Computed values

crystal & method & result \\
\hline
wurtz-stannite Cu2MgSiS4(110) with a cubic ZnSe2(100) overlayer & r2SCAN+rVV10 with HSE06 band edges & barrier height for holes going from ZnSe2 to Cu2MgSiS4 -0.00971 eV; barrier height for electrons going from Cu2MgSiS4 to ZnSe2 -1.46 eV \\
cubic BaSnO3(100) with a half-Heusler VFeSb(100) overlayer, coincidence cell 2 & r2SCAN+rVV10 with HSE06 band edges & barrier height for holes going from VFeSb to BaSnO3 2.72 eV; barrier height for electrons going from BaSnO3 to VFeSb 1.58 eV \\
monoclinic BiVO4(110) with a trigonal HfSe2(0001) overlayer & r2SCAN+rVV10 with HSE06 band edges & barrier height for holes going from HfSe2 to BiVO4 0.653 eV; barrier height for electrons going from BiVO4 to HfSe2 -1.49 eV \\
tetragonal ZrO2(001) with a tetragonal AlInP2(001) [zincblende (100)] overlayer & r2SCAN+rVV10 with HSE06 band edges & barrier height for holes going from AlInP2 to ZrO2 3.70 eV; barrier height for electrons going from ZrO2 to AlInP2 0.192 eV \\
hexagonal MoSe2(0001) with a tetragonal LaCuOSe(100) overlayer & r2SCAN+rVV10 with HSE06 band edges & barrier height for holes going from LaCuOSe to MoSe2 0.664 eV; barrier height for electrons going from MoSe2 to LaCuOSe 1.89 eV \\
TiO2(110) (P4_2/mnm) with a cubic InSb(110) overlayer & r2SCAN+rVV10 with HSE06 band edges & barrier height for holes going from InSb to TiO2 2.98 eV; barrier height for electrons going from TiO2 to InSb -0.310 eV \\
cubic Lu2Ti2O7(100) with a cubic Lu2O3(100) overlayer & r2SCAN+rVV10 with HSE06 band edges & barrier height for holes going from Lu2O3 to Lu2Ti2O7 -0.522 eV; barrier height for electrons going from Lu2Ti2O7 to Lu2O3 0.922 eV \\
tetragonal CuGaS2(103) with an orthorhombic ZnSb(010) overlayer & r2SCAN+rVV10 with HSE06 band edges & barrier height for holes going from ZnSb to CuGaS2 0.720 eV \\
cubic AlP(110) with an orthorhombic Na2PtO2(001) overlayer & r2SCAN+rVV10 with HSE06 band edges & barrier height for holes going from Na2PtO2 to AlP 1.14 eV; barrier height for electrons going from AlP to Na2PtO2 2.07 eV \\
rhombohedral ZnGeO3(0001) with a cubic GaSb(111)A overlayer & r2SCAN+rVV10 with HSE06 band edges & barrier height for holes going from GaSb to ZnGeO3 3.91 eV; barrier height for electrons going from ZnGeO3 to GaSb 0.0619 eV \\
tetragonal CuInS2(110) with an orthorhombic CsO(011) overlayer & r2SCAN+rVV10 with HSE06 band edges & barrier height for holes going from CsO to CuInS2 0.323 eV; barrier height for electrons going from CuInS2 to CsO 2.36 eV \\
cubic Si(100) with a cubic CuBr(110) overlayer, coincidence cell 4 & r2SCAN+rVV10 with HSE06 band edges & barrier height for holes going from CuBr to Si -0.636 eV; barrier height for electrons going from Si to CuBr 0.436 eV \\